Computed values

We ran RPBE//r2SCAN+rVV10 on the reaction NH3(g) + CH3* → NH2* + CH4(g) (exchange with a surface group; the molecule's H atom bonds to the surface group's C atom, and the rest of the molecule stays on the surface) at a surface Ga atom on GaN (10-10) surface, otherwise clean (H on an adjacent N, 1.32 nm² surface cell) (remark: not checked against measurements) and found that its adsorption energy before reaction (negative if bound) is -0.99 eV, its reaction energy (from the separated reactants to the separated products) is -0.40 eV, its reaction energy (from the separated reactants to the adsorbed products, before desorption) is -0.24 eV and its desorption energy of the gaseous product is -0.16 eV.
We ran HSE06-D3(BJ)//r2SCAN+rVV10 with a ωB97M-V cluster correction on the reaction O-Zr(NEtMe)3* + N2H4 → O-Zr(NEtMe)2(NHNH2)* + HNEtMe (co-reactant's ligand exchange; following O-H* + Zr(NEtMe)4 → O-Zr(NEtMe)3* + HNEtMe; the grafted Zr is bonded to one O and one OH of the surface) on low-cristobalite SiO2(101) carrying 4.9 single (Q³) SiOH groups per 100 Å² (1.63 nm² supercell) (remark: not checked against measurements) and found that its adsorption energy before reaction (negative if bound) is -0.82 eV.